DFT results

* Ge1 I2 Lu2 (R-3m, rhombohedral), temperature: 900, bands: hse06, carriers: electrons, doping: 19: phonons at Γ and the response to a field (r2SCAN+D4) relative permittivity ε_r (static, AMSET input) 17.8, effective polar phonon energy 21 meV